DFT results

With BEEF-vdW, we obtain for antimony-site lead in Sb₂TaZr₅ (C2/c) (1-in-8 replacement) (remark: doubtful: it includes the strain energy of another functional's geometry) a substitution energy E_sub of 1.35 eV. With SCAN, we obtain for Si substituting for S in zinc-blende ZnS (F-43m) (1 in 16) (remark: doubtful: it includes the strain energy of another functional's geometry) a substitution energy E_sub of 5.13 eV. With r2SCAN meta-GGA, we obtain for tellurium-site sulfur (site 1 of 2) in ordered CdSe₀.₆Te₀.₄ (Cm) (1-in-6 replacement) a substitution energy E_sub of -0.58 eV. With DFT (PBEsol), we obtain for vanadium-site niobium in Mo₄V (R-3m) (1-in-7 replacement) a substitution energy E_sub of 0.18 eV.